Computed values

formula; space group; system; theory; cell volume per atom [Å³ per atom]
ordered AlP0.8As0.2; I-4m2, tetragonal; at 3 GPa; PBEsol; 20.2
NiRhF6; R-3, rhombohedral; (0001) biaxial strain, ε = +2.4%; PET-OMat-S (machine-learned potential); 13.0